Simulation summary

Calculations on a neutral F(i) center in tetragonal tin(IV) oxide [P4_2/nmc, no. 137] (calculated in a cell of 24 atoms) with PW91 yield a net spin magnetisation per cell of 1 μB and a maximum local spin moment of 0.126 μB. Calculations on HfTa2TiO8 [Cmm2] with SevenNet-l3i5 (machine-learned potential) yield a volume per atom of 12.0 Å³ per atom.